Calculated properties

compound; system; functional; remark; Zn 2p core-level binding energy shift relative to the Zn average in the defect-free film [eV]
amorphous In-Zn-O with In:Zn = 1:5; "Zn atom (neighbours O at 1.94, 1.95 and 1.95 Å; H at 1.65 Å; nearest metal Zn at 2.85 Å; 1.65 Å from the defect) at an O vacancy holding two H (charge 0; as two H on metals; the missing O was bonded to 2 In and 2 Zn; nearest metals Zn at 2.1 Å, Zn at 2.1 Å, In at 2.2 Å, In at 2.8 Å and Zn at 3.2 Å)"; LAK ΔSCF on r2SCAN geometries; "not checked against measurements; a learned potential made the glass"; -0.12